DFT results

r²SCAN gives intermetallic FeCuAl (001) [P4/nmm] a γ_surf of 1.83 J m⁻².
r2SCANh predicts that silver lead zirconium oxide (AgPb15Zr16O48) [R3] has a calculated band gap of 0.00 eV.
r2SCAN with the RPA's correction gives a neutral C monovacancy in titanium vanadium carbide (Ti5VC4) [C2/m] an energy to create a vacancy of the most electronegative constituent (RPA-corrected) of 1.00 eV.
r²SCAN gives niobium monoarsenide (114) [I41md] a γ_surf of 2.10 J m⁻².